According to HSE06 on r2SCAN geometries, an O atom (bonded to 1 In and 2 Ga at 1.82 to 2.08 Å) (the lower in coupling of 2 such) in amorphous In-Ga mixed oxide with a molar In-to-Ga ratio of 1:5 (melt-quench model no. 5, without defects) (remark: such values missed their lab check; a learned potential made the glass) has a ¹⁷O quadrupole coupling C_Q (eQV_zz/h) of 3.39 MHz.
According to HSE06 on r2SCAN geometries, an O atom (bonded to 2 In, 1 Ga and 1 Zn; to 2 In and 1 Ga without the defect; 2.66 Å from the defect) at interstitial H (charge -1; as H on metal; nearest metals Zn at 1.7 Å, Ga at 1.9 Å, Zn at 2.4 Å, Ga at 2.5 Å and In at 3.4 Å) in a-In–Ga–Zn–O with cation ratio In:Ga:Zn = 1:2:1 (remark: such values missed their lab check; a learned potential made the glass; usually not the lowest form at this charge) has a ¹⁷O quadrupole coupling C_Q (eQV_zz/h) of 4.51 MHz.
At the r2SCAN level, an O atom (bonded to 2 In and 2 Zn; 2.60 Å from the defect) at an O vacancy holding two H (charge 0; as two H on metals; the missing O was bonded to 2 In and 2 Zn; nearest metals In at 2.0 Å, Zn at 2.1 Å, Zn at 2.2 Å, In at 2.9 Å and Ga at 3.1 Å) in a-In–Ga–Zn–O with cation ratio In:Ga:Zn = 1:1:4 (remark: such values missed their lab check; a learned potential made the glass; the sign means little, as η is near 1) shows a ¹⁷O quadrupole coupling C_Q (eQV_zz/h) of 2.54 MHz and an EFG asymmetry parameter η of 0.97.
At the HSE06 on r2SCAN geometries level, an O atom (bonded to 1 In and 3 Zn; 3.04 Å from the defect) at interstitial H (charge +1; as a hydroxyl; nearest metals Zn at 2.3 Å, Zn at 2.5 Å, Zn at 2.5 Å, In at 2.6 Å and Zn at 2.7 Å) in amorphous In-Zn mixed oxide with a molar In-to-Zn ratio of 1:2 (remark: such values missed their lab check; a learned potential made the glass) shows a ¹⁷O quadrupole coupling C_Q (eQV_zz/h) of -2.57 MHz.